r²SCAN gives a cerium atom occupying an indium lattice site in wurtzite InN a nearest-neighbor Ce-N distance (charge state +1) of 2.23 Å and a cerium displacement from the lattice site in the +1 charge state of 0.08 Å.